Computed values

aluminum (110) (clean starting surface, added oxygen coverage 2.2 nm⁻²), recoil ejection of O from the surface, 9.691 eV O recoil perpendicular to and away from the surface, outermost site, 3 O–Al surface bonds, cell area 0.90 nm², 0 K, one run / r2SCAN molecular dynamics / peak magnitude of the restoring force acting on the O recoil 4.73 eV/Å / O rise at F_max 1.16 Å / outgoing angle θ_out measured from the normal as the O gets clear of the surface 26 degrees / E_kin,∥(O) on clearing the surface 0.25 eV / total kinetic energy of the slab atoms at the moment the O comes clear 0.48 eV / largest displacement of any substrate atom when the oxygen atom breaks free of the surface 0.72 Å
surface reaction Si3H8_ad → SiH3SiHSiH3_ad + H_ad on Si-terminated NbSi2(10-12) in the presence of 6.5 coadsorbed Br per nm², in-plane cell area 1.53 nm² / harmonic transition-state theory on optB88-vdW//rev-vdW-DF2 (remark: the same calculation in rev-vdW-DF2 missed its lab check on clean surfaces' barriers; the surface itself rearranges; the layer rearranges into a higher form than its reference, and a lower one may exist; an adsorbed state may be short-lived; the barrier may be far too high, as the top wasn't joined to the reactant; getting through the layer probably has a higher barrier; no saddle, as the path falls straight to the products) / log10 k_b (s⁻¹ per site, unit coverages) at 300 °C 4.0
a-Ga-Zn-O (cation ratio Ga:Zn = 1:2), O atom (neighbours Ga at 1.91 Å (which has 3 O), Zn at 1.94 Å (4 O), Zn at 2.00 Å (4 O), Zn at 2.00 Å (3 O); 2.5 Å from the defect) at an O vacancy holding one H (charge +1; as H on metal; the missing O was bonded to 1 Ga and 3 Zn; nearest metals Ga at 1.7 Å, Zn at 2.2 Å, Zn at 2.3 Å, Zn at 2.6 Å and Zn at 3.4 Å) / HSE06 on r2SCAN geometries (remark: such values missed their lab check; a learned potential made the glass) / ¹⁷O NMR quadrupolar coupling parameter C_Q -2.60 MHz / EFG asymmetry parameter η 0.57
CdTe (F-43m) with Na replacing 6.25% of the Cd atoms (9.0×10²⁰ cm⁻³), periodically repeated neutral impurity, at the pure host's r2SCAN+rVV10 lattice constants, SOC not included / r2SCAN meta-GGA (remark: not checked against measurements) / Fermi energy measured down from the top of the valence band in the dopant-free host with as many holes and a uniform neutralizing background 0.196 eV
antipolar orthorhombic (Pbca) ZrO2 co-doped with 3.12 cat.% Ge and 3.12 cat.% Ti, cell and ions relaxed to zero stress, single Zr30GeTiO64 SQS cell / DFT (PBEsol) (remark: not checked against measurements) / pseudocubic lattice parameter, shortest axis 5.008 Å / b_pc (a_pc ≤ b_pc ≤ c_pc) 5.056 Å / longest pseudocubic lattice parameter 5.224 Å
the gas-phase protolysis MoCp2Cl2 + HI → MoCp2ClI + HCl / transition-state theory with Eckart tunneling on ωB97M-V//ωB97X-D3(BJ) (remark: this method missed its lab check on rates; spin-contaminated) / common logarithm of the limiting high-pressure reaction probability per collision at 100 °C -14.0 / common logarithm of the limiting high-pressure reaction probability per collision at 200 °C -12.0 / common logarithm of the limiting high-pressure reaction probability per collision at 300 °C -10.7 / common logarithm of the limiting high-pressure reaction probability per collision at 400 °C -9.8
gas-phase dissociative ionization e⁻ + SiMe3(OiPr) → SiMe2(OiPr)⁺ + CH3 + 2 e⁻ / CCSD(T)//ωB97X-D3(BJ) (remark: not checked against measurements) / 0 K thermochemical limit for the reaction 9.83 eV
amorphous oxide with a metal composition of In:Ga:Zn = 4:1:1, O atom (bonded to 2 In and 1 Ga; 3.57 Å from the defect) at an O vacancy (charge +2; the missing O was bonded to 2 In, 1 Ga and 1 Zn; nearest metals Zn at 2.2 Å, Ga at 2.3 Å, In at 2.5 Å, In at 2.5 Å and Ga at 3.2 Å) / r2SCAN meta-GGA (remark: such values missed their lab check; a learned potential made the glass; includes a lasting rearrangement of the glass) / ¹⁷O NMR quadrupolar coupling parameter C_Q 5.32 MHz / EFG asymmetry parameter η 0.14